First-principles data

## rutile hafnium dioxide
DFT-PBEsol results
remark: doubtful: it includes the strain energy of another functional's geometry
energy relative to the fluorite structure: -0.51 meV/atom